formula; symmetry; method; result
Pd4Pt7Sb; C2/m; r²SCAN; "minimum Pd–Pd interatomic distance 2.75 Å; minimum Pt–Pt interatomic distance 2.75 Å; Pt–Sb nearest-neighbor distance 2.80 Å"
YRuRh2Ga4; R-3m; r²SCAN; "Rh–Ga nearest-neighbor distance 2.51 Å; Ru–Ga nearest-neighbor distance 2.53 Å; Y–Ga nearest-neighbor distance 2.98 Å"
NaSrInF6; P-31c; r²SCAN; "In–F nearest-neighbor distance 2.08 Å; Na–F nearest-neighbor distance 2.27 Å; Sr–F nearest-neighbor distance 2.44 Å"
Cs2KCeBr6; Fm-3m; r2SCAN+U; "Ce–Br nearest-neighbor distance 2.89 Å; K–Br nearest-neighbor distance 3.11 Å; Cs–Br nearest-neighbor distance 4.25 Å"
Rb2KCu2Br7; I4/mmm; r2SCAN+rVV10; "Cu–Br nearest-neighbor distance 2.53 Å; Rb–Br nearest-neighbor distance 3.40 Å; K–Br nearest-neighbor distance 3.50 Å"
Y7C2NI12; P-1; r2SCAN+rVV10; "minimum C–C interatomic distance 1.42 Å; Y–N nearest-neighbor distance 2.16 Å; Y–C nearest-neighbor distance 2.21 Å; Y–I nearest-neighbor distance 2.96 Å"
Ti3Rh; Cmcm; r²SCAN; "minimum Ti–Ti interatomic distance 2.66 Å; Ti–Rh nearest-neighbor distance 2.70 Å"
KCeHg2Br8; P-1; r2SCAN+rVV10; "Hg–Br nearest-neighbor distance 2.51 Å; Ce–Br nearest-neighbor distance 2.88 Å; K–Br nearest-neighbor distance 3.24 Å"
SrAgSn3; Cmcm; r²SCAN; "Ag–Sn nearest-neighbor distance 2.68 Å; Sr–Sn nearest-neighbor distance 3.67 Å"
Cs2BaCd2S4; C2/m; r2SCAN+rVV10; "Cd–S nearest-neighbor distance 2.47 Å; Ba–S nearest-neighbor distance 3.11 Å; Cs–S nearest-neighbor distance 3.57 Å"
C4H12Cl3CuN2; C2/c; r2SCAN+rVV10; "N–H nearest-neighbor distance 1.03 Å; H–C nearest-neighbor distance 1.09 Å; H–Cl nearest-neighbor distance 2.13 Å; Cu–Cl nearest-neighbor distance 2.17 Å"
Ca3BiP; R-3c; r2SCAN+rVV10; "Ca–P nearest-neighbor distance 2.76 Å; Ca–Bi nearest-neighbor distance 3.22 Å"
YScNi; C2/m; r²SCAN; "Sc–Ni nearest-neighbor distance 2.59 Å; Y–Ni nearest-neighbor distance 2.82 Å"
TiTaPt6; P4/mmm; r²SCAN; "minimum Pt–Pt interatomic distance 2.79 Å; Ta–Pt nearest-neighbor distance 2.79 Å; Ti–Pt nearest-neighbor distance 2.79 Å"
Ti5Sb8; I4_122; r²SCAN; Ti–Sb nearest-neighbor distance 2.70 Å
Cs2Cu3ZrF12; P2_1/m; r²SCAN; "Cu–F nearest-neighbor distance 1.89 Å; Zr–F nearest-neighbor distance 2.01 Å; Cs–F nearest-neighbor distance 2.97 Å"
Zr5Ga2Sn2; Cmce; r²SCAN; "minimum Ga–Ga interatomic distance 2.63 Å; Zr–Ga nearest-neighbor distance 2.76 Å; Zr–Sn nearest-neighbor distance 2.94 Å"
Sc2AuGa3; P3m1; r²SCAN; "Au–Ga nearest-neighbor distance 2.56 Å; minimum Ga–Ga interatomic distance 2.59 Å; Sc–Au nearest-neighbor distance 2.81 Å; Sc–Ga nearest-neighbor distance 2.85 Å"
CaGdCuTe3; Cmcm; r2SCAN+rVV10; "Cu–Te nearest-neighbor distance 2.62 Å; Gd–Te nearest-neighbor distance 3.07 Å; Ca–Te nearest-neighbor distance 3.22 Å"
CaFeGaO4; Cmcm; r2SCAN+U; "Ga–O nearest-neighbor distance 1.83 Å; Fe–O nearest-neighbor distance 1.88 Å; Ca–O nearest-neighbor distance 2.34 Å"
NaPbLaCl6; P-31c; r2SCAN+rVV10; "Na–Cl nearest-neighbor distance 2.76 Å; La–Cl nearest-neighbor distance 2.79 Å; Pb–Cl nearest-neighbor distance 2.89 Å"
ZrVO4; Cmmm; r2SCAN+U; "V–O nearest-neighbor distance 1.89 Å; Zr–O nearest-neighbor distance 2.09 Å"
Ca2RhCu; Amm2; r²SCAN; "Rh–Cu nearest-neighbor distance 2.44 Å; Ca–Cu nearest-neighbor distance 2.96 Å; Ca–Rh nearest-neighbor distance 2.96 Å"
Sc3CoAu2; P4/mmm; r²SCAN; "Sc–Co nearest-neighbor distance 2.78 Å; Sc–Au nearest-neighbor distance 2.91 Å"
Mg3O(CO3)2; I-42m; r²SCAN; "C–O nearest-neighbor distance 1.27 Å; Mg–O nearest-neighbor distance 1.92 Å"
PdPtZn; I4mm; r²SCAN; "Pd–Zn nearest-neighbor distance 2.61 Å; Pt–Zn nearest-neighbor distance 2.62 Å"
LaPt2Zn; R-3m; r²SCAN; "Pt–Zn nearest-neighbor distance 2.60 Å; La–Pt nearest-neighbor distance 3.13 Å"
K4IrO4; C2/m; r²SCAN; "Ir–O nearest-neighbor distance 1.91 Å; K–O nearest-neighbor distance 2.64 Å"
AgHgF3; R3c; r²SCAN; "Hg–F nearest-neighbor distance 2.26 Å; Ag–F nearest-neighbor distance 2.34 Å"
LaMg2NiAl; P4/mmm; r²SCAN; "Ni–Al nearest-neighbor distance 2.32 Å; Mg–Ni nearest-neighbor distance 2.41 Å; La–Mg nearest-neighbor distance 3.34 Å"
Sr2MgAg3Zn4; P-4m2; r²SCAN; "Ag–Zn nearest-neighbor distance 2.64 Å; Mg–Zn nearest-neighbor distance 2.75 Å; Sr–Ag nearest-neighbor distance 3.34 Å"
Ba2SrCrN4; Pmmn; r²SCAN; "Cr–N nearest-neighbor distance 1.73 Å; Sr–N nearest-neighbor distance 2.43 Å; Ba–N nearest-neighbor distance 2.76 Å"